HSE06-D3(BJ)//r2SCAN+rVV10 predicts that MoO2Cl2 adsorbed on a full inhibitor layer of acetylacetone (enol) (bound by Hacac → C5H7O2* + H*; 0.7 per nm²) on OH-terminated amorphous SiO₂ (4.1 OH nm⁻²) (cell footprint 1.45 nm²) (remark: not checked against measurements; one patch of a glass that a learned potential made; the slab has a lower form) has an E_ads of the molecule (negative = bound) of -1.08 eV.